{"compound": "orthorhombic Na₂TiSnF₈", "space_group": "Cmmm", "method": "r2SCAN", "formation energy per atom [eV per atom]": -3.11}
{"compound": "rhombohedral Sc₄Co₃", "space_group": "R3̄m", "method": "r2SCAN", "resistivity–mean free path product along the worst axis [×10⁻¹⁶ Ω m²]": 38.6}